DFT results

Al4NP3 (P-4m2), constrained to the Ga4NP3 lattice | evGW@r2SCAN | computed minimum vertical band gap: 2.237 eV
ordered Ga0.5Al0.5N (R3m), at 6 GPa | DD-r2SCANH | computed minimum vertical band gap: 4.872 eV
Pb3MgSe3Te (R3m) | r2SCAN meta-GGA | computed minimum vertical band gap: 1.899 eV
ordered Ga0.4Al0.6As (I-4m2) | DD-PBE0+SOC | computed minimum vertical band gap: 1.782 eV